First-principles data

Formula  Case  Theory  Remark  Combined adsorption energy of the two reactant molecules before reaction (negative = exothermic) [eV]
amorphous SiO2 with 4.1 Si-CH3 per nm²  etch step (*O)3Si(CH3) + HF(g) + H2O(g) → (*O)3SiF + CH4(g) + H2O(g) (HF replacing CH3, with H2O as the proton's relay), initial first coordination shell of one Si: O at 1.62, 1.64, 1.67 Å and C at 1.85 Å, in-plane cell area 1.45 nm²  rev-vdW-DF2//r2SCAN+rVV10  not checked against measurements; one patch of a glass that a learned potential made; one site of one small amorphous model  -0.94